| crystal | space group | theory | modulus of rigidity (G) [GPa] | Young's modulus [GPa] | expt. |
|---|---|---|---|---|---|
| orthorhombic NbTiB<sub>3</sub> | Cmcm | r2SCAN meta-GGA | 235 | 545 | - |
| triclinic AgSi<sub>29</sub>N<sub>40</sub> | P1 | r2SCAN meta-GGA | 116 | 299 | - |
| hexagonal Sn<sub>3</sub>Ir<sub>2</sub> | P6<sub>3</sub>/mmc | DFT (PBEsol) | 52 | 141 | - |
| Ho5Tl3 | I4/mcm | r2SCAN meta-GGA | 37 | 92 | - |
| monoclinic Ga<sub>2</sub>InTe<sub>3</sub> | C2/m | r2SCAN+rVV10 | 13 | 33 | - |
| tetragonal RhSrSi | P4/nmm | r2SCAN meta-GGA | 32 | 76 | - |
| B2 CdEu | - | r2SCAN meta-GGA | 21 | 53 | - |
| InSb-I | - | DFT-LDA | 22 | 58 | shear modulus = 23 GPa (isotropic average), Young's modulus = 61.9 GPa (zincblende, isotropic polycrystal average) |